First-principles data

Formula; Space group; Theory; Result; lab value
cubic Y2O3; Ia-3; r2SCAN meta-GGA; "density 5.02 g/cm³; energy above competing phases -550 meV/atom; cohesive energy 7.22 eV/atom"; density 4.95 g/cm³, cohesive energy 6.92 eV per atom
BeSe5Y6; C2/m, monoclinic; r2SCAN meta-GGA; "density 5.41 g/cm³; energy above competing phases -23 meV/atom; cohesive energy 5.18 eV/atom; states at Fermi level 0.33 per eV per atom"; -